Computed values

tantalum in Im-3m, under (112)[11-1] shear, all other stress components relaxed | DFT (PBEsol) | true shear stress at a shear strain of 14% 6.28 GPa | true shear stress at a shear strain of 17.5% 8.30 GPa | true shear stress at a shear strain of 21% 10.2 GPa | true shear stress at a shear strain of 24.5% 11.4 GPa | true shear stress at a shear strain of 28% 12.4 GPa | true shear stress at a shear strain of 31.5% 13.4 GPa